Sn2TiSiO8 [Pm, monoclinic] | rigid-ion Morse (force field) (remark: doubtful: the cell and its end members may not have kept one structure) | energy of mixing from SnSiO4 and SnTiO4 in the Pmn21 structure 7.547 meV/atom